With DFT-HSE06, we obtain for BiHC2O6 (space group C2) a magnetic moment of 0.0 Bohr magnetons per atom. Calculations on cubic CsKMn2N4 (space group F-43m) with DFT-r2SCAN yield a magnetic moment of 0.0 Bohr magnetons per atom. With DFT-r2SCAN, we obtain for LaNi4Rh (space group Cmmm) a magnetic moment of 0.4 Bohr magnetons per atom. With DFT-PBE, we obtain for orthorhombic RbI (space group Cmcm) a magnetic moment of 0.0 Bohr magnetons per atom. With DFT-r2SCAN, we obtain for tetragonal V2Fe4ZnSn (space group P4/mmm) a magnetic moment of 0.9 Bohr magnetons per atom. With DFT-r2SCAN, we obtain for orthorhombic LuAu (space group Cmcm) a magnetic moment of 0.0 Bohr magnetons per atom. Calculations on rhombohedral Yb3YMg3Al (space group R-3m) with DFT-r2SCAN yield a magnetic moment of 0.0 Bohr magnetons per atom. With DFT-PBE, we obtain for triclinic Gd2MoO4N (space group P-1) a magnetic moment of 0.0 Bohr magnetons per atom.